Computed values

PBEsol run on Q³ α-cristobalite SiO2(101) surface (4.9 SiOH nm⁻²), band of the Si-O stretch of OH bonded to Si (the higher in wavenumber of 2 such; one mode per cell) at the reacting site after the step O-SiMe3* + SiH(NMe2)3 → O-SiH(NMe2)2* + SiMe3(NMe2) (earlier: SiMe3(NMe2) binds at O-H and loses NMe2 as HNMe2), A_cell = 1.6 nm² (remark: the product may have lower forms) finished: mean length of the stretching bonds = 1.617 Å